Calculated properties

crystal & system & method & remark & mean length of the stretching bonds [Å] \\
\hline
α-cristobalite SiO2(101) with 4.9 single silanols per nm² & band of the antisymmetric C-H stretch of CH3 bonded to O (6 modes per cell) at the reacting site after the step Hf-O-H* + Ti(OMe)4 → Hf-O-Ti(OMe)3* + MeOH (earlier: HfCl4 binds at O-H and loses Cl as HCl, then H2O replaces the grafted group's Cl with OH, releasing HCl (three times)), 1.6 nm² cell & DFT (PBEsol) & the product may have lower forms & 1.105 \\